First-principles data

compound	space group	case	functional	remark	result
PtSi (platinum silicide)	Pnma	chemical (antisite) disorder, LRO parameter 0.50, ordered = 1, random = 0	PBEsol	the perfect host distorts too; part may come from the host's own distortion; the lattice partly rebuilt itself on relaxing; a cell changed shape, which a film might not allow; not fully relaxed	RMS atomic displacement from lattice sites 0.83 Å; largest principal strain against the perfect crystal at equal volume (in any cell, uncertain by up to 2 points) 7.9 %
α-cristobalite SiO2 cut along the (101) plane and hydroxylated to 4.9 Q³ Si–OH groups per nm²	-	etch step (*O)HfF3 + HF(g) + H2O(g) → *OH + HfF4(g) + H2O(g) (HF breaking the last Hf-O back bond, with H2O as the proton's relay; once the site has reacted with 2 HF; Hf in place of the reacting Si atom; the site also has a dative bond to *OH), in-plane cell area of 1.63 nm²	RPBE//r2SCAN+rVV10	not checked against measurements; the reference surface relaxed to a lower form	E(separated products) − E(separated reactants) -0.22 eV; E(separated products) − E(separated reactants) at the best site found -0.24 eV; reaction energy from separated reactants to adsorbed products -0.45 eV; combined desorption energy of the two volatile products 0.23 eV
amorphous In-Ga-Zn oxide (In:Ga:Zn = 5:1:3)	-	Ga atom (bonded to 4 O at 1.82 to 1.86 Å), defect-free, quenched sample 3	HSE06 on r2SCAN geometries	such values missed their lab check; a learned potential made the glass	⁷¹Ga quadrupole coupling C_Q (eQV_zz/h) -11.7 MHz
interstitial O segregated to the tetragonal MoSi2(110)/TiN(111) interface with N termination of the TiN	-	Γ = 1/0.71 atoms/nm², 4:9 interface supercell, twisted by 0.1°, TiN lattice strained 0.9% and 0.6%	r2SCAN	this method missed its lab check; an idealized interface, with no sites tried inside the TiN; the fracture surfaces are metastable	solute-induced change in the work of separation per solute atom in the Rice-Wang model, solute on the MoSi2 side after fracture (negative = embrittling) -0.73 eV; change in work of separation per unit area, solute on the MoSi2 fracture surface -0.17 J m⁻²